amorphous In-Zn oxide (In:Zn = 5:1), O atom (bonded to 3 In and 1 Zn at 2.02 to 2.44 Å), defect-free, quenched sample 7; LAK on r2SCAN geometries (remark: such values missed their lab check; a learned potential made the glass; the sign means little, as η is near 1); quadrupole coupling C_Q of ¹⁷O: -2.79 MHz
a-InGaZnO (In:Ga:Zn = 1:3:6), O atom (bonded to 1 In, 2 Ga and 1 Zn; 2.83 Å from the defect) at an O vacancy holding two H (charge 0; as two H on metals; the missing O was bonded to 2 Ga and 1 Zn; nearest metals Ga at 1.8 Å, Ga at 1.9 Å, Zn at 2.5 Å, Ga at 2.6 Å and Zn at 3.2 Å); HSE06 on r2SCAN geometries (remark: such values missed their lab check; a learned potential made the glass; the sign means little, as η is near 1); quadrupole coupling C_Q of ¹⁷O: -4.40 MHz